Simulation summary

| compound | space group | case | functional | remark | result |
|---|---|---|---|---|---|
| amorphous indium zinc oxide with an atomic In:Zn ratio of 1:5 | - | O atom (bonded to 2 In and 1 Zn; 2.96 Å from the defect) at an O vacancy holding one H (charge -1; as H on metal; the missing O was bonded to 2 In and 2 Zn; nearest metals Zn at 1.8 Å, In at 2.3 Å, In at 2.4 Å, Zn at 2.7 Å and Zn at 3.6 Å) | HSE06 on r²SCAN geometries | such values missed their lab check; a learned potential made the glass; it may ionize in a larger cell; metals trap two of the electrons, and in HSE06 such forms are almost never as stable as charge +1 | oxygen-17 quadrupolar coupling C_Q 5.15 MHz |
| WF6 on bare WC(0001) (W termination) | - | molecular adsorption, coverage 1.14 nm⁻² | r²SCAN+rVV10 | at best metastable, as a reacted form is lower in r2SCAN+rVV10 | total Bader charge summed over the adsorbate atoms, net of nuclear charge -1.20 e; work function change upon adsorption 0.71 eV |
| monoclinic HfO2 | P21/c, no. 14 | V_O–Lu_Hf pair, on O bonded to 3 Hf at 2.08 Å on average, magnetization 0 μB per cell at charge -1 and 1 μB per cell at charge -2 | HISS + one-dimensional multiphonon theory with HSE06 coupling | the pair isn't bound at some charges; such values missed their lab check badly, and real capture can be far faster | direct NMP electron capture cross section, 300 K, charge state -1 2.7e-18 cm² |
| gas-phase insertion TaH3Cp2 + SiHCl → TaH2(SiH2Cl)Cp2 | - | - | transition-state theory with Eckart tunneling on r²SCAN-D4//ωB97X-D3(BJ) | the same calculation in ωB97M-V missed its lab check on rates; in ωB97M-V at 300 °C it's limited by collisions, so only an upper bound; overstated, as the saddle lies below the reactants; may be far slower at low pressure | log10 k at 100 °C (high-pressure limit, k in cm³ molecule⁻¹ s⁻¹) -9.5; log10 k at 200 °C (high-pressure limit, k in cm³ molecule⁻¹ s⁻¹) -9.5; log10 k at 300 °C (high-pressure limit, k in cm³ molecule⁻¹ s⁻¹) -9.4; log10 k at 400 °C (high-pressure limit, k in cm³ molecule⁻¹ s⁻¹) -9.4 |
| Langmuir–Hinshelwood step ZrCpCl3* + AlH2* → ZrCpCl2* + AlH2Cl* on D0_23-type ZrAl3(110) with Al termination | - | - | optB88-vdW//rev-vdW-DF2 | the same calculation in rev-vdW-DF2 missed its lab check; the barrier may be too low, as DFT didn't follow the whole path | activation barrier from reactants adsorbed at infinite separation 0.26 eV |
| initially bare ZrN(100) after substitution of 4.8 N per nm², each by 3 F | - | periodic surface cell, 0.84 nm² in area | r²SCAN+rVV10 | a rebuilt layer, which a real surface needn't reach; its electronic state is in doubt | number of back bonds broken in the simulation cell 3 |
| Al on Si's site with added H near the interface of nitrided SiO2 on 4H-SiC(11-20) | - | 2.1 Å into the 4H-SiC from interface 1 | HSE06 hybrid DFT | one site in one model; one charge is only metastable; the passivant doesn't stay bonded at the defect; its depth differs with its charge; this method missed its lab check | Fermi level above the 4H-SiC VBM at which charge states 0 and -1 have equal formation energy 4.90 eV |
| bixbyite In2O3 | Ia-3 | Hf on In's site next to N on O's site, in its lowest form at each charge | HSE06 hybrid DFT | the pair may not be bound; not checked against measurements | change in charged-state formation energy at EF = VBM, q = +2, hydrostatic ΔV/V = -1.5% 61 meV; change in charged-state formation energy at EF = VBM, q = +2, hydrostatic ΔV/V = +1.5% -60 meV; change in defect formation energy at -2% biaxial strain in the (001) plane, most favorable orientation, charge state +2, Fermi level at the VBM -22 meV; change in defect formation energy at +2% biaxial strain in the (001) plane, most favorable orientation, charge state +2, Fermi level at the VBM -148 meV; E_form(ε = -1%) − E_form(ε = 0), uniaxial σ ∥ [110], q = +2, EF = EV, lowest-energy orientation -30 meV; E_form(ε = +1%) − E_form(ε = 0), uniaxial σ ∥ [110], q = +2, EF = EV, lowest-energy orientation -41 meV |
| t-phase ZrO2 (space group P42/nmc) with 3.12 cation% Ba and 3.12 cation% Mo | - | zero external stress, random alloy modelled by one Zr30BaMoO64 SQS | GGA-PBEsol | the same calculation in r2SCAN+rVV10 missed its lab check | ΔE relative to the polar Pca2_1 phase 2.7 meV per formula unit |
| C | Fd-3m, no. 227 | Si_C–Mg_C pair, energetically preferred configuration in each charge state | HSE06 hybrid DFT | - | thermodynamic transition level ε(0/-1) relative to the valence band maximum at a hydrostatic volumetric strain of -1.5% 4.377 eV; thermodynamic transition level ε(0/-1) relative to the valence band maximum at a hydrostatic volumetric strain of +1.5% 4.239 eV; Ev-referenced 0/-1 charge-state transition energy at -2% biaxial strain in the (001) plane, most favourable orientation 4.210 eV; Ev-referenced 0/-1 charge-state transition energy at +2% biaxial strain in the (001) plane, most favourable orientation 3.825 eV; (0/-1) charge transition level above the VBM at -1% strain under uniaxial stress along [110], most favorable defect orientation 4.330 eV; (0/-1) charge transition level above the VBM at +1% strain under uniaxial stress along [110], most favorable defect orientation 4.292 eV |
| amorphous Ga-Zn oxide (Ga:Zn = 1:1) | - | O atom (bonded to 3 Ga; 2.93 Å from the defect) at an O vacancy holding two H (charge 0; as two H on metals; the missing O was bonded to 2 Ga and 1 Zn; nearest metals Ga at 1.7 Å, Ga at 2.9 Å, Ga at 3.1 Å, Zn at 3.6 Å and Ga at 3.7 Å) | r2SCAN meta-GGA | such values missed their lab check; a learned potential made the glass; includes a lasting rearrangement of the glass | oxygen-17 quadrupolar coupling C_Q 4.73 MHz; quadrupolar asymmetry 0.45 |
| GaSb | F-43m, no. 216 | Ge_Sb at the Ga core of the 90° Shockley partial dislocation, Burgers vector 1/6⟨112⟩, line along ⟨110⟩, glide plane (111), core structure: glide set, with the double-period reconstruction, one defect per 17.3 Å of line | r2SCAN meta-GGA | this method missed its lab check in Si; includes the potential of a charged line, which depends on the cell | Eb to the dislocation (Eb > 0 attractive), EF − E_VBM = 0.07 eV -0.18 eV; Eb to the dislocation (Eb > 0 attractive), EF − E_VBM = 0.37 eV -0.18 eV |
| adsorbed bismuth cluster of 4 atoms on clean MgO(100) | - | unreacted with the surface | r²SCAN+rVV10 | this method missed its lab check | energy of the heaped or upright form relative to the flat-lying form -1.37 eV |
| single W adatom at a type-A step edge (square microfacet) of Ir(111) | - | - | GGA-PBEsol | the same calculation in r2SCAN+rVV10 missed its lab check on barriers | upper-terrace diffusion barrier (hopping) 0.669 eV; step-edge diffusion barrier (hopping along the step's foot) 1.315 eV; Ea for step descent by hopping (initial state at the upper step edge) 1.272 eV; Schwoebel barrier for hopping over the step edge (descent saddle less terrace saddle) 0.425 eV; Eex for descent of the step (from the upper edge) 0.642 eV; EES (exchange), descent saddle relative to terrace saddle -0.205 eV |
| aqueous ligand substitution [NbO(H2PO4)(OH)2(H2O)2] + H3PO4 → [NbO(H2PO4)2(OH)(H2O)2] + H2O | - | ligand, in any protonation state: phosphate | r²SCAN-D4/SMD//B3LYP-D4 with 12 explicit outer waters | not checked against measurements, and ωB97M-V/SMD's mean absolute error on binding constants is 2.5 log units | log10(Keq) at T = 25 °C 2.3 |
| excess boron atom in a-Ti35Si22N43 | - | ensemble average over cells, no zero-point contribution | RPBE on rescaled r²SCAN geometries | not checked against measurements; a most stable site has a host atom moved to another place, and a lower one may have been missed; a learned potential made the glass | heat of solution per atom at the most favorable site, relative to α-rhombohedral B -0.12 eV |